* Mg6S4TeSe in P3, -1.2% biaxial strain in the (0001) plane: DFT (PBEsol) unit-cell parameter a 7.092 angstrom, length of lattice vector c 6.710 angstrom, calculated density 2.731 g/cm^3, average nearest-neighbour interatomic distance 2.469 angstrom, shortest Te–neighbor distance in the first coordination shell 2.726 angstrom, maximum distance from Te to its first-shell neighbors 2.797 angstrom
* orthorhombic Ta$_2$O$_5$ (tantalum(V) oxide) in Pmmn, No. 59: MACE-MPA-0 (machine-learned potential) (remark: doubtful) energy relative to the Pmm2 phase -42.10 meV atom⁻¹
* NbOBrI, nanosheet: DFT (PBEsol) CBM depth below vacuum 4.39 eV
* rhombohedral ScBi$_2$AlO$_6$ in R3, No. 146, biaxially strained by +3% in the (0001) plane: DFT (PBEsol) calculated smallest valence-to-conduction band gap at the same k-point 2.921 eV
* orthorhombic Fe$_2$Co in Fmmm, No. 69, biaxially strained by -0.75% in the (010) plane: MEAM (force field) ΔE vs. the undeformed cell 1.652 meV atom⁻¹, half-trace of the in-plane stress tensor (compression negative) -3.120 GPa
* Hf4AuCuAl6 in C2/m, +1% biaxial strain in the (001) plane, other dimensions held: DFT (PBEsol) density of states within about 0.4 eV of the Fermi energy 0.653 states/eV per atom, ΔE vs. the undeformed cell 3.328 meV atom⁻¹, half-trace of the in-plane stress tensor (compression negative) 3.231 GPa
* rhombohedral RbCd$_4$P$_3$ in R-3m, No. 166, cell parameters taken from KCd$_4$P$_3$: PET-OMat-S (machine-learned potential) (remark: without LO-TO splitting) highest optical phonon frequency at Γ 273 1/cm
* tetragonal In (indium) in I4$_1$/amd, No. 141: RPBE density of states within about 0.2 eV of the Fermi energy 0.562 states/eV per atom, average Fermi velocity 12.64 10⁵ m/s